Computed values

optB88-vdW//rev-vdW-DF2 gives the reaction HCOOH* → HCO* + OH* on Ru(0001) precovered with 2.9 tmm per nm² (1.02 nm² cell, tmm: trimethylenemethane) (remark: the same calculation in rev-vdW-DF2 missed its lab check on clean surfaces' barriers; any barrier to entering the layer is left out) an energy of the transition state relative to the gas-phase reactant of -0.30 eV.
optB88-vdW//rev-vdW-DF2 predicts that HI* → H* + I* on PF3-precovered Rh(111) (3.0 PF3/nm²) (lateral cell area: 1.01 nm²) (remark: the same calculation in rev-vdW-DF2 missed its lab check on clean surfaces' barriers; any barrier to entering the layer is left out; the saddle is mainly another motion than the bond's breaking) has an energy of the transition state relative to the gas-phase reactant of -0.87 eV.
optB88-vdW//rev-vdW-DF2 predicts that the surface reaction MoO2F2_ads → MoO2F_ads + F_ads on Mo(110) with 10.7 × 10¹⁴ cm⁻² of preadsorbed NH (lateral cell area: 1.12 nm²) (remark: the same calculation in rev-vdW-DF2 missed its lab check on clean surfaces' barriers; the barrier may be too high, as the path starts above the reactants' lowest state; the layer rearranges into a higher form than its reference, and a lower one may exist) has an energy of the transition state relative to the gas-phase reactant of -1.85 eV and an energy of the transition state less that on the clean surface, both relative to the gas of 1.82 eV.
r2SCAN+rVV10//rev-vdW-DF2 predicts that the reaction Zn(C2H5)Cl* → ZnCl* + C2H5* on Ir(111) (remark: the same calculation in rev-vdW-DF2 missed its lab check) has an energy of the transition state relative to the gas-phase reactant of -1.78 eV.